Calculated properties

| formula | space group | system | theory | remark | result |
|---|---|---|---|---|---|
| RbKAu2 | Fm-3m | - | DFT (PBE) | - | lowest ω_opt(Γ) (< 0 if imaginary) 22.23 cm-1 |
| rhombohedral Mg₂AsCl | R3m | - | r2SCAN meta-GGA | doubtful: it includes the strain energy of another functional's geometry | formation energy from the elements -1.00 eV/atom |
| cubic CoCu | Fd3̄m | - | DFT (PBEsol) | doubtful | configurational energy (R3̄m ordering taken as zero) -8.083 meV per atom |
| orthorhombic Pb₂Hf₂N₃F₃ | Pmmm | - | r2SCAN+rVV10 | - | volume 14.6 Å^3/atom |
| tetragonal Ga₂AlPAs₂ | I4̄m2 | - | PBEsol+D3(BJ) | - | direction-averaged hole mass mh (harmonic mean) 0.181 m0 |
| TiSiO4 | F-43m | - | WC | - | lowest ω_opt(Γ) (< 0 if imaginary) 16.85 cm-1 |
| rhombohedral ordered Sn₀.₁₂₅Si₀.₈₇₅C | R3m | +1% (0001) biaxial strain | PET-OMAD-S (machine-learned potential) | - | volume 11.2 Å^3/atom |
| tetragonal TiHfCN | P4/mmm | +0.5% (001) biaxial strain | DFT (PBE) | - | calculated E_gap 0.00 eV |